| Formula | Symmetry | System | Functional | Remark | Result | observed |
|---|---|---|---|---|---|---|
| In3Ga2AsBi4 | R3m | - | PBEsol | - | shear modulus (VRH average) 16.01 GPa; VRH Young's modulus 42.46 GPa; elastic stiffness coefficient c11 63.60 GPa; elastic stiffness coefficient c12 31.97 GPa; elastic stiffness coefficient c13 25.93 GPa; elastic stiffness coefficient c33 70.82 GPa | - |
| L12 TiRh3 | - | +1.5% [111] uniaxial strain | r2SCAN | - | unit-cell edge length a 3.832 Å; ρ 10.52 g/cm³; mean nearest-neighbour (NN) spacing 2.694 Å; shortest center-to-vertex distance in the Ti coordination polyhedron 2.694 Å; d_max from Ti to its first coordination shell 2.726 Å; mean transverse strain ε_trans -0.294 % | unstrained TiRh3 (AuCu3 type, Pm-3m): a = 3.845 Å; unstrained TiRh3 (Pm-3m): density = 10.51 g/cm³ |
| SrPtAl2 | R3m | - | PBEsol | - | DOS near EF (about ±0.2 eV) 0.509 states/eV per atom; average vF 5.265 10⁵ m/s; shear modulus (VRH average) 37.18 GPa; VRH Young's modulus 94.08 GPa; elastic stiffness coefficient c11 165.2 GPa; elastic stiffness coefficient c12 60.53 GPa | - |
| Nb3MoRu2 | Cmmm | - | r2SCAN | - | unit-cell edge length a 4.484 Å; b lattice parameter 13.48 Å; c 3.183 Å; ρ 9.955 g/cm³; mean nearest-neighbour (NN) spacing 2.737 Å | - |
| Heusler MnRu2Sn | - | - | HSE06 | not the ground state; without LO-TO splitting | maximum zone-center phonon frequency (no LO-TO splitting) 227 cm⁻¹ | - |
| Ti4Ga3Hg | I4/mmm | cell parameters taken from Ti4Cu3Hg | r2SCAN | without LO-TO splitting | maximum zone-center phonon frequency (no LO-TO splitting) 345 cm⁻¹ | - |
| dipotassium disulfide | P63/mmc | - | HSE06 | - | min. optical phonon freq. at Γ (imag. as negative) 54.74 cm⁻¹ | - |
| Al2GeO5 | Cmcm | - | r2SCAN+D3(BJ) | without LO-TO splitting | maximum zone-center phonon frequency (no LO-TO splitting) 932 cm⁻¹ | - |
| BaKAuF6 | C2 | - | PBEsol | doubtful: it relaxed to a cell whose proportions differ from the given one's by over 8% | theoretical band gap 1.7 eV | - |
| K2ThSb2 | P-3m1 | - | r2SCAN | - | ρ 4.841 g/cm³; mean nearest-neighbour (NN) spacing 3.302 Å; unit-cell edge length a 4.919 Å; c 9.064 Å; mean K-site bond distance (CN = 7) 3.573 Å | - |
| BaMnSO | P21/m | under biaxial strain of +1% in the (010) plane | HSE06 | - | net magnetization 0.0 μ_B/atom | - |
| La2CrMoO8 | C2 | +2% [001] uniaxial strain | PBEsol0 | - | net magnetization 0.2 μ_B/atom | - |
| Rh5Zn | P4/mmm | +1.6% biaxial strain in the (001) plane | PBEsol | - | theoretical band gap 0.0 eV | - |
| CsRbOsO4 | I-4 | - | r2SCAN | - | formation energy per atom -1.5 eV per atom | - |
| La4ZrPb3O4 | I4mm | - | r2SCAN | without LO-TO splitting | maximum zone-center phonon frequency (no LO-TO splitting) 507 cm⁻¹ | - |
| Ag2CdSnS2Se2 | C2 | - | HISS | - | mean atomic volume 26 Å³ per atom | - |
| ZrTa5Pt2 | P-4m2 | cell parameters taken from TiTa5Pt2 | HSE06 | - | theoretical band gap 0.0 eV | - |
| strontium hexafluorozirconate | Fm-3m | - | r2SCAN | - | static k value 5 | - |
| alpha-TiAu | - | - | HISS | - | DOS near EF (about ±0.2 eV) 0.352 states/eV per atom; average vF 6.330 10⁵ m/s | - |
| Li4Al4SiGe3 | P-43m | - | PBEsol | - | formation energy per atom -0.3 eV per atom | - |
| VCrRu2 | P4/mmm | - | WC | - | DOS near EF (about ±0.4 eV) 1.236 states/eV per atom; spin polarization near EF 43.06 %; largest single-site spin moment (m_max) 2.009 μ_B | - |
| MgTl2Te4 | R-3m | - | r2SCAN | - | DOS near EF (about ±0.2 eV) 0.152 states/eV per atom | - |
| AlLaSn | P4/nmm | - | MACE-MPA-0 (machine-learned potential) | without LO-TO splitting | maximum zone-center phonon frequency (no LO-TO splitting) 229 cm⁻¹ | - |
| VNi5 | Cmmm | - | OFR2 | doubtful: it includes the strain energy of another functional's geometry | formation energy per atom -0.2 eV per atom | - |